[r2SCAN-L] Ca3Mg2Au3 [P6_3/mcm, no. 193], neutral V_{Au} defect, 32-atom cell: mean density of states in a window of roughly ±0.4 eV centred on E_F = 0.559 states/eV per atom
[GGA-PBEsol] Ti2VSi2(100) surface [P4/mbm, no. 127], 9.6 Å film: calculated band gap = 0.00 eV
[GGA-PBEsol] yuanjiangite (AuSn), Si_{Sn} defect, 6.25% Si: mean density of states in a window of roughly ±0.4 eV centred on E_F = 0.321 states/eV per atom
[HSEsol] NiSbTe(001) surface [P2_13, no. 198], 12.5 Å film (remark: doubtful: it includes the strain energy of another functional's geometry): surface energy = 0.56 J/m²
[PET-OMat-S+D3(BJ) (machine-learned potential)] RbScGeCl6 [P312, no. 149]: volume per atom = 30.5 Å³ per atom
[r2SCAN+rVV10] CaIrO3-type magnesium metasilicate, Cr_{Si} defect, 1 in 12: substitutional energy = 2.27 eV
[DFT-LDA] Ge2N2O [Cm, no. 8], Se_{Ge} defect, 1 in 12 (remark: doubtful: it includes the strain energy of another functional's geometry): substitutional energy = 4.84 eV
[GGA-PBEsol] TiWCo4 [P-6m2, no. 187], neutral V_{Co} defect (site 2 of 3), 36-atom cell: average outward relaxation of the first-neighbor shell around the defect = -0.126 Å, greatest distance moved by any host atom = 0.180 Å
[HSE] plutonium(IV) oxide (PuO2) [Fm-3m, no. 225] (remark: doubtful): electron spin polarization in an energy window around E_F = 100 %
[r²SCAN] CdPbAsP(010) surface [Cc, no. 9], 4.3 Å film: E_vac − E_VBM = 5.37 eV
[PET-OMat-S (machine-learned potential)] ScNi2Pt2Au [Imm2, no. 44]: volume per atom = 15.3 Å³ per atom
[HSE] CaRhZn [Pnma, no. 62]: calculated band gap = 0.00 eV
[HSE12s] CaTiIr2Ge(100) surface [I-4m2, no. 119], 8.1 Å film: vacuum work function = 3.66 eV
[DD-RSH-CAM] Zn3Mo2O9 [P2_1/m, no. 11], Pt_{Zn} defect (site 2 of 3), 1 in 6: calculated largest eigenvalue gap in the neighborhood of the Fermi level = 5.050 eV, calculated highest occupied to lowest unoccupied eigenvalue gap = 5.050 eV
[GGA-PBEsol] Ba2Pd4ZnIn3 [C222, no. 21], neutral V_{Ba} defect, 30-atom cell: mean density of states in a window of roughly ±0.4 eV centred on E_F = 0.492 states/eV per atom
[PET-MAD-S 1.6 (machine-learned potential)] Ca2ZnNSb [P4/mmm, no. 123], neutral V_{Ca} defect, 30-atom cell, from the pure elements: defect formation energy = 3.33 eV
[PET-OMat-S (machine-learned potential)] HfCoAl5 [P4/mmm, no. 123], neutral Hf_{Al} defect (12-fold site), 28-atom cell, from the pure elements: defect formation energy = 0.83 eV
[r²SCAN] Ni3Cu(010) surface [C2/m, no. 12], 6.2 Å film: magnetization M = 0.54 Bohr magnetons per atom
[HSE] MgBiO3 [R-3], neutral Li interstitial, 70-atom cell, from the pure elements (remark: doubtful: it includes the strain energy of another functional's geometry): defect formation energy = -1.45 eV
[HISS+SOC] W2MoSiC4 [P3m1, no. 156]: calculated band gap = 0.00 eV
[OFR2] La3Pt2Si4 [C2/m], neutral La vacancy (site 1 of 2), 27-atom cell: mean density of states in a window of roughly ±0.4 eV centred on E_F = 0.580 states/eV per atom
[r²SCAN] Zr2TiNi [P4/mmm, no. 123]: mean density of states in a window of roughly ±0.4 eV centred on E_F = 1.049 states/eV per atom
[vdW-DF2] MgHgZn2TeSe3 [P1] (remark: doubtful: it includes the strain energy of another functional's geometry): E_form = -0.62 eV/atom
[SevenNet-l3i5 (machine-learned potential)] ordered In0.2Ga0.8As [I-4m2, no. 119]: volume per atom = 24.9 Å³ per atom
[r2SCAN-L] InRhF6 [C2/m], sheet, 1 layer: CBM depth below vacuum = 5.36 eV
[GGA-PBEsol] CrZn4, (110)-cut slab, about 13 Å thick ({210} on the underlying cubic axes), with Cd for the outermost Zn: vacuum work function = 3.65 eV
[HSE] IrBi3O7 [Cmcm, no. 63], S_{O} defect (site 2 of 4), 1 in 28: substitutional energy = 1.62 eV
[DFT-LDA] TiAu3Zn2(110) surface [P4/mmm, no. 123], 10.8 Å film: calculated band gap = 0.00 eV
[HSE] In5AlP3As3 [P1, no. 1], neutral P_{i} defect, 24-atom cell (remark: doubtful: a missing or small moment may come from starting with too little spin, or none): calculated largest eigenvalue gap in the neighborhood of the Fermi level = 0.261 eV, calculated highest occupied to lowest unoccupied eigenvalue gap = 0.000 eV, total spin magnetic moment of the cell = 0.000 μ_B, highest spin moment of any atom = 0.000 μ_B
[rev-vdW-DF2] Ir2Al8Ge(010) surface [C2/m, no. 12], 21.4 Å film: vacuum work function = 4.44 eV
[HSE] Sr2LuNbO6 [P2_1/c, no. 14], neutral V_{Lu} defect, 40-atom cell: calculated largest eigenvalue gap in the neighborhood of the Fermi level = 2.756 eV, calculated highest occupied to lowest unoccupied eigenvalue gap = 0.545 eV, total spin magnetic moment of the cell = 3 μ_B, highest spin moment of any atom = 0.556 μ_B
[GGA-PBEsol] CsAcSSe [R3m, no. 160], neutral Cu_{i} defect, 28-atom cell, from the pure elements: defect formation energy = 1.61 eV